Calculations on PtZr3S6Se2 in P3m1, No. 156 (biaxially strained by -1.5% in the (0001) plane) with HSE06+D3 yield a strain perpendicular to the (0001) plane of 0.938 %.
Calculations on Ge3Si3N8 in R3 (+0.75% biaxial strain in the (0001) plane) with PBEsol yield a strain perpendicular to the (0001) plane of -0.361 %.
Calculations on chi-Co3W (biaxially strained by +2.4% in the (0001) plane) with PBEsol yield a strain perpendicular to the (0001) plane of -1.431 %.
With HSE06+D3, we obtain for InHgTeI in P3m1, No. 156 (biaxially strained by +0.8% in the (0001) plane) a strain perpendicular to the (0001) plane of -0.758 %.
With r2SCAN, we obtain for PbInTi4N2 in P-6m2, No. 187 (biaxially strained by -1.2% in the (0001) plane) a strain perpendicular to the (0001) plane of 0.881 %.
With r2SCAN+rVV10, we obtain for SnSiTe3 in P-31m, No. 162 (biaxially strained by +0.75% in the (0001) plane) a strain perpendicular to the (0001) plane of -0.718 %.
Calculations on wurtzite ZnPo (biaxially strained by +3% in the (0001) plane) with r2SCAN yield a strain perpendicular to the (0001) plane of -1.604 %.
Calculations on Sc4RhCo2Hg in R-3m (-1.2% biaxial strain in the (0001) plane) with PBEsol yield a strain perpendicular to the (0001) plane of 1.319 %.
With r2SCAN, we obtain for Sn2GeSeTe2 in P3m1, No. 156 (biaxially strained by -3% in the (0001) plane) a strain perpendicular to the (0001) plane of 4.618 %.
Calculations on NiCoTi2Si2 in R3m, No. 160 (biaxially strained by +2% in the (0001) plane) with r2SCAN yield a strain perpendicular to the (0001) plane of -2.179 %.
Calculations on Ni9TiZrY in R3m, No. 160 (biaxially strained by -2% in the (0001) plane) with r2SCAN yield a strain perpendicular to the (0001) plane of 1.555 %.
Calculations on Al2Fe3Si in P-3m1, No. 164 (biaxially strained by -1% in the (0001) plane) with PBEsol yield a strain perpendicular to the (0001) plane of 0.546 %.